Compound & Symmetry & System & Functional & Result \\
\hline
KBiTe2 & R-3m & +0.8% biaxial strain in the (0001) plane & r2SCAN & static permittivity 37.0 \\
MnNi & Amm2, orthorhombic & at 5 GPa & rev-vdW-DF2 & net moment 0.00 μB per atom \\
PtLi2C2 & P-3m1, trigonal & - & PBE & shear modulus (Hill average) 30.16 GPa; Young's modulus (Hill average) 78.57 GPa; elastic constant C11 52.52 GPa; elastic constant C12 24.64 GPa; elastic constant C13 19.26 GPa; elastic constant C33 619.6 GPa \\
TiMg2SiO6 & R3, rhombohedral & uniaxially strained by -3% along [1-100] & rigid-ion Morse (force field) & volume 9.8 Å³ per atom \\
WHf2SiO8 & I-4m2, tetragonal & - & PET-OMat-S (machine-learned potential) & volume 12.2 Å³ per atom \\
TaSiCSn & Pmm2, orthorhombic & at 5 GPa & PBE & volume 16.4 Å³ per atom \\
InTaO4 & P-4m2 & - & PBE & calculated band gap 2.80 eV \\
ordered Hf0.5Zr0.5O2 & P-4m2, tetragonal & +1% isotropic strain within the (110) plane & MACE-MPA-0 (machine-learned potential) & energy relative to the unstrained cell 2.707 meV/atom; mean in-plane stress, positive in tension 3.661 GPa \\